| Compound | Space group | Case | Theory | Remark | Result |
|---|---|---|---|---|---|
| (11-20) ordered Hf0.5Zr0.5Pd2In surface | P-6m2 | 11.2 Å thin film | DFT-PBEsol | - | WF 4.43 eV |
| MnTiO4 | Cccm | neutral Mn monovacancy, 36-atom supercell | HISS | doubtful | calculated widest DOS gap near the Fermi level E_F 1.828 eV; calculated highest occupied to lowest unoccupied eigenvalue gap 1.741 eV; maximum spin magnetic moment on a single atom 2.754 μ_B |
| Pt2Ni12Si7 | P-6 | neutral Si vacancy (site 1 of 3), 42-atom cell, from the pure elements | DFT (r2SCAN) | - | energy of formation 2.95 eV |
| (110) NiCo2Fe2 surface | I4mm | 6.9 Å thin film | DFT (r2SCAN) | - | net spin moment 2.07 μB/atom |
| Nb5Cr4Fe | P4/mmm | (101) surface, 12.0 Å film | DFT (r2SCAN) | - | avg. NN distance r_NN 2.635 Å; film thickness (nucleus to nucleus) 11.53 Å; minimum interatomic distance 2.506 Å |
| ordered Ta0.375Nb0.625As0.375P0.625 | P1 | S-on-P substitution (next to 6 Nb), 1 of 10 replaced | hybrid DFT (HSE06) | - | density of states within about 0.4 eV of the Fermi energy 0.232 states/eV per atom |
| Bi2PrO4I | P4/mmm | neutral Bi antisite on the I site, 32-atom supercell, elemental reference states | DFT (r2SCAN) | - | energy of formation 3.21 eV |
| Ga6RuSr2 | P-3 | Cd-on-Ga substitution, 1 of 18 replaced | r²SCAN+SOC | - | density of states within about 0.4 eV of the Fermi energy 0.425 states/eV per atom |
| Ruddlesden-Popper barium orthostannate | I4/mmm | Na-on-Ba substitution, 1 of 10 replaced | DFT (r2SCAN) | - | substitutional energy 4.95 eV |
| Hf3VS2Se6 | Cm | sheet, 1 layer | rVV10 | - | cleavage energy 0.40 J/m^2 |
| TiBaH4 | R-3m | neutral H monovacancy (9-fold site), 42-atom supercell | DFT-PBEsol | - | density of states within about 0.4 eV of the Fermi energy 0.459 states/eV per atom |
| Al3As2Sb | P63mc | neutral Sb monovacancy, 48-atom supercell | TPSS | doubtful: the moment doesn't fit the electron count, so bands are partly filled on this k-mesh | total spin magnetic moment of the cell 0.778 μ_B; maximum spin magnetic moment on a single atom 0.056 μ_B |